DFT results

r²SCAN, from the optical spectrum predicts that Zr6CN2 in P-31m has a plasma frequency of the conduction electrons of 3.08 eV.
r²SCAN, from the optical spectrum predicts that SmZrSn in I4/mmm has a plasma frequency of the conduction electrons of 2.85 eV.
r²SCAN+rVV10, from the optical spectrum gives Ni3CuBe2 in P4/mmm a plasma frequency of the conduction electrons of 5.59 eV.
r²SCAN, from the optical spectrum predicts that CaCuIn2 in Cmcm has a plasma frequency of the conduction electrons of 4.55 eV.
r²SCAN, from the optical spectrum gives Mg3Pd in P63/mmc a plasma frequency of the conduction electrons of 6.83 eV.
r²SCAN+rVV10, from the optical spectrum predicts that Sc5S7 in C2/m has a plasma frequency of the conduction electrons of 2.08 eV.
r²SCAN, from the optical spectrum gives Ho3SnTe2 in C2/m a plasma frequency of the conduction electrons of 3.86 eV.
r²SCAN+rVV10, from the optical spectrum gives tetradymite-type Hf2PTe2 a plasma frequency of the conduction electrons of 3.87 eV.
r²SCAN, from the optical spectrum gives LiZn3Ga in Cmcm a plasma frequency of the conduction electrons of 6.41 eV.
r²SCAN, from the optical spectrum gives Ti2TaAlC2 in P63/mmc a plasma frequency of the conduction electrons of 3.06 eV.
r²SCAN, from the optical spectrum predicts that PbHgSe in Cmme (wavelength: 633, thickness: 10) has a plasma frequency of the conduction electrons of 3.21 eV.
r²SCAN, from the optical spectrum gives Y2Mo2Si2C in C2/m a plasma frequency of the conduction electrons of 2.40 eV.
r²SCAN, from the optical spectrum gives Sc6AsS5 in C2/m a plasma frequency of the conduction electrons of 5.30 eV.
r²SCAN, from the optical spectrum gives ZrMoAl in Amm2 a plasma frequency of the conduction electrons of 2.35 eV.
PBEsol, from the optical spectrum gives Ba4Nb25O40 in P2/m (wavelength: 633, thickness: 10) a plasma frequency of the conduction electrons of 1.94 eV.
r²SCAN, from the optical spectrum gives HoAu3Ga7 in R-3c a plasma frequency of the conduction electrons of 3.66 eV.
r²SCAN+rVV10, from the optical spectrum gives PdGe2 in Pnnm a plasma frequency of the conduction electrons of 5.29 eV.
r²SCAN, from the optical spectrum predicts that KB6 in Pm-3m has a plasma frequency of the conduction electrons of 4.56 eV.
r²SCAN, from the optical spectrum gives YB2C2 in P4/mbm a plasma frequency of the conduction electrons of 5.20 eV.
r²SCAN, from the optical spectrum gives ZrTiC in C2/m a plasma frequency of the conduction electrons of 3.35 eV.
r²SCAN, from the optical spectrum gives Nb3Te in Pm-3n a plasma frequency of the conduction electrons of 4.58 eV.
r²SCAN+rVV10, from the optical spectrum gives SnSb3 in R-3m a plasma frequency of the conduction electrons of 3.71 eV.
r²SCAN, from the optical spectrum gives TaNb2Au in P42/mmc a plasma frequency of the conduction electrons of 3.65 eV.
r²SCAN, from the optical spectrum predicts that Fe6IrSi in P4/mmm has a plasma frequency of the conduction electrons of 4.94 eV.